Computed values

Task: estimate the PBE result for HfCo3P2 (P6/mmm).
Answer: density of states N(E) averaged over approximately E_F ± 0.2 eV 0.846 states/eV per atom, spin polarisation in the vicinity of the Fermi level 29.87 % and largest on-site spin moment 0.261 Bohr magnetons